r2SCAN with semicore states predicts that a Ga atom (bonded to 6 O at 1.92 to 2.23 Å) in amorphous InGaZnO4 (sample 6, generated by quenching, no defect introduced) (remark: such values missed their lab check; a learned potential made the glass) has a C_Q (e²qQ/h) of ⁷¹Ga of 12.2 MHz.